FePO4 [Pbca], (102) surface; r2SCAN+U; surface energy γ 0.48 J/m²
LaMg8Al4 [I4/mmm], (310) surface; r²SCAN; surface energy γ 0.80 J/m²